DFT results

## Pd₂Ni₂GeSi₃ in Pm, No. 6, -3.6% biaxial strain in the (010) plane
GGA-PBE results
remark: doubtful
strain energy: 12.80 meV atom⁻¹